First-principles data

We ran r2SCAN on HfTi2Au9 (P-3m1) and found that its E_form is -0.17 eV/atom.